Calculated properties

| Compound | Space group | Case | Functional | Remark | Result |
|---|---|---|---|---|---|
| SrZn3Ga2 | P6/mmm | neutral O_i, pure-element reservoirs, 36-atom supercell | r²SCAN+D3(BJ)-ATM | doubtful: it includes the strain energy of another functional's geometry | E_f -3.04 eV |
| Eu2O2S(11-20) surface | P-3m1 | thickness t = 5.8 Å | HSE06 | - | net spin moment 2.40 Bohr magnetons per atom |
| Pt4S3Se5 | - | isolated sheet | PBEsol | - | average DOS within approximately ±0.4 eV of the Fermi level 0.008 states/eV per atom |
| Ba2Mg6Ge3 | P-62m | - | SCAN+rVV10 | - | average DOS within approximately ±0.4 eV of the Fermi level 0.351 states/eV per atom |
| V10Mo | C2/m | (100) surface, 10.6 Å film | HSE06 | - | calculated band gap 0.00 eV |
| AlInN2 | P4/mmm | - | r2SCAN | - | average volume per atom 10.7 Å³ per atom |
| TiTaNiAu | P4mm | - | HISS | - | average DOS within approximately ±0.2 eV of the Fermi level 0.358 states/eV per atom; average Fermi velocity 5.935 10⁵ m/s |
| Pb4SnSe4Te(11-20) surface | R-3m | thickness t = 6.5 Å | r2SCAN | - | avg. NN distance rNN 2.834 Å; film thickness (nucleus to nucleus) 4.468 Å; separation of the closest pair of atoms 2.658 Å |
| BaRhIrSn2(100) surface | I-4m2 | thickness t = 6.7 Å | r²SCAN+SOC | doubtful | average DOS within approximately ±0.2 eV of the Fermi level 0.480 states/eV per atom |
| SnSiO3 | R-3 | neutral O_i, pure-element reservoirs, 30-atom supercell | r²SCAN+rVV10 | doubtful: it includes the strain energy of another functional's geometry | E_f -1.00 eV |
| Ag5Cu2 | R-3m | - | PET-OMat-S (machine-learned potential) | - | K0 97 GPa |
| Sc4Os7Ge6 | Im-3m | neutral V_Os (6-fold site), pure-element reservoirs, 34-atom supercell | PET-OMAD-S (machine-learned potential) | - | E_f 1.95 eV |